Calculated properties

Ag2HgSiSe3Te [Cm], +1.5% biaxial strain in the (001) plane; LDA; DOS within ~0.2 eV of E_F: 0.065 states/eV per atom; E(ε) − E(0): 1.549 meV atom⁻¹; mean in-plane stress (negative in compression): 0.631 GPa